First-principles data

r2SCAN+U predicts that CoIn(BO3)2 (space group R-3) has a modulus of the indium nuclear quadrupole coupling e²Qq/h of 91.8 MHz, a highest ν_NQR(In) of 15.3 MHz, a principal component of the electric field gradient at the boron site of 2.80 ×10²¹ V/m², a boron electric field gradient (EFG) asymmetry parameter of 0.00, a modulus of the boron nuclear quadrupole coupling e²Qq/h of 2.75 MHz and a highest ν_NQR(B) of 1.38 MHz.

DFT (r2SCAN) gives Y2ScCu3Ga4 (space group P-4m2) a CIELAB lightness L* of 81, a redness (a*) of -1, a CIE b* of 14 and a colour coordinate C* (CIELAB) of 14.

r2SCAN+rVV10 gives CdZnSe2 (space group Pmn21) a bandgap pressure coefficient α_P of 46.9 meV/GPa, a calculated ∂E_g/∂(ln V) of -2.79 eV, a calculated hydrostatic deformation potential of the lowest direct gap (dE/d ln V) of -2.79 eV and a modulus of hydrostatic compression of 59.6 GPa.

DFT (r2SCAN) gives the Hf-Rh-Al compound Hf3Rh2Al3 (space group P-62m) a Re(ε) at 633 nm of -2.0 and an imaginary dielectric function ε_2(633 nm) of 26.

Experiment gives K2WCl6 (Fm-3m) a formation enthalpy of -1380 kJ/mol (single crystal, 298 K). r2SCAN+U+rVV10 predicts that the potassium tungsten chloride K2WCl6 (space group C2/m) has a formation energy of -1.65 eV/atom.

DFT (r2SCAN) gives the Zr-Ti-Au-In compound ZrTiAuIn (space group P4mm) a bare Drude plasma energy of 4.34 eV, a lowest principal unscreened plasma frequency of 3.20 eV, a ħω of the lowest plasmon of 13.04 eV, a solar-weighted absorptance of an optically thick sample of 44 %, a VLT (10 nm film) of 30 % and a width of the hyperbolic frequency range of 0.00 eV.

hybrid DFT (HSE06) predicts that the lithium dysprosium erbium telluride Li3DyEr2Te6 (space group C2/m) (remark: 4f levels left out) has a calculated minimum direct band gap of 2.25 eV, a calculated band-gap energy (incl. SOC) of 1.26 eV and a calculated direct band gap with SOC of 2.13 eV.

DFT (r2SCAN) predicts that Ti3NTe (space group Cmcm) has a mean Bader charge on titanium atoms of 1.16 e, a mean Bader charge on nitrogen atoms of -1.97 e and a mean Bader charge on tellurium atoms of -1.52 e.

r2SCAN+rVV10 predicts that La6Bi2SbSe3 (space group C2/m) has a formation energy of -1.81 eV/atom.

DFT (r2SCAN) predicts that Ti2NbNi (space group P4/mmm) has a CIELAB lightness L* of 80, a redness (a*) of 3, a CIE b* of 5 and a colour coordinate C* (CIELAB) of 6.

r2SCAN+rVV10 predicts that the yttrium ruthenium telluride Y4RuTe3 (space group Cmmm) has an average Bader volume per Y atom of 16.9 Å3, an average Bader volume per Ru atom of 35.2 Å3 and an average Bader volume per Te atom of 41.0 Å3.

DFT (r2SCAN) gives the manganese ruthenium rhodium silicide MnRuRhSi (space group F-43m) an average volume per atom of 12.9 Å³/atom.

DFT (r2SCAN) gives the Ba-Au-Zn compound BaAuZn (space group P6_3/mmc) a C11 of 66.9 GPa, a C12 of 52.0 GPa, a C13 of 31.4 GPa, a C33 of 47.0 GPa and a C44 of 11.7 GPa.

r2SCAN+rVV10 gives the potassium beryllium neptunium bromide KBe2NpBr8 (space group R-3) an average volume per atom of 29.3 Å³/atom.

DFT (r2SCAN) predicts that Sc6Cu2Zn (space group Immm) has an average Bader volume per Sc atom of 15.9 Å3, an average Bader volume per Cu atom of 26.1 Å3 and an average Bader volume per Zn atom of 34.6 Å3.

r2SCAN shifted to the HSE06 gap gives the barium lead fluoride BaPbF6 (space group R-3) a zero-frequency electronic refractive index of 1.60, a high-frequency dielectric constant of 2.56, a refractive index at a wavelength of 589 nm of 1.62, an optical anisotropy Δn in the long-wavelength limit of 0.050, an optical birefringence at 589 nm of 0.052 and an Abbe number of 50.

r2SCAN+rVV10 shifted to the HSE06 gap predicts that C18H9F4NO2 (space group P-1) has a zero-frequency electronic refractive index of 1.85, a high-frequency dielectric constant of 3.42, a refractive index at a wavelength of 589 nm of 1.94, an optical anisotropy Δn in the long-wavelength limit of 0.487, an optical birefringence at 589 nm of 0.589 and an energy at which direct absorption first reaches 1 per micrometre of 2.68 eV.

DFT (r2SCAN) predicts that Sc3HfAl8 (space group P3m1) has a density of states at the Fermi level of 0.47 per eV per atom.

DFT (r2SCAN) gives the Mg-Rh-Ir compound Mg2RhIr (space group Fm-3m) an interband part of Im ε(ω) at a photon energy of 3 eV of 8.5 and an interband part of Im ε(ω) at a photon energy of 5 eV of 5.4.

r2SCAN+rVV10 gives BiSbS3 (space group Pnma) an effective mass of electrons of 0.35 m_e.

DFT (r2SCAN) predicts that the hafnium zirconium boride HfZrB3 (space group Cmcm) has a volume-normalised absorption cross-section of a small spherical particle in water over 400–700 nm of 13 μm²/μm³ and a volume-normalised absorption cross-section of a small spherical particle in water over 700–1350 nm of 5.9 μm²/μm³.

r2SCAN+U gives the calcium cobalt fluoride CaCoF6 (space group R-3) a modulus of the cobalt nuclear quadrupole coupling e²Qq/h of 147 MHz, a highest ν_NQR(Co) of 31.4 MHz, a principal component of the electric field gradient at the fluorine site of 18.5 ×10²¹ V/m² and a fluorine electric field gradient (EFG) asymmetry parameter of 0.07.

r2SCAN+rVV10 gives the lanthanum manganese indium selenide LaMnInSe3 (space group Cmcm) a formation energy of -1.28 eV/atom.

DFT (r2SCAN) predicts that the titanium molybdenum nitride Ti7MoN8 (space group Fm-3m) has a CIELAB lightness L* of 89, a redness (a*) of -4, a CIE b* of 29 and a colour coordinate C* (CIELAB) of 29.